[r²SCAN] Sn4Zn2S3Se3 [C2/m]: DOS within ~0.4 eV of EF = 0.088 states/eV per atom
[PBEsol] FePd5Sb [P4/mmm]: DOS within ~0.4 eV of EF = 0.543 states/eV per atom, Voigt–Reuss–Hill shear modulus = 65.87 GPa, Young's modulus (Voigt–Reuss–Hill average) = 174.9 GPa, elastic tensor component C11 = 226.3 GPa, elastic tensor component C12 = 128.7 GPa, elastic tensor component C13 = 146.0 GPa